{"formula": "alpha-Ga2O3", "case": "interstitial H, net charge +1 e", "xc": "PBEsol", "distance from H to O (the nearest O) [Å]": 1.02, "stretching force constant between H and O (the nearest O) [eV/Å²]": 29.7, "distance from H to O (the 2nd nearest O) [Å]": 1.69, "stretching force constant between H and O (the 2nd nearest O) [eV/Å²]": -2.2, "distance from H to Ga (the nearest Ga) [Å]": 2.08, "stretching force constant between H and Ga (the nearest Ga) [eV/Å²]": 3.3}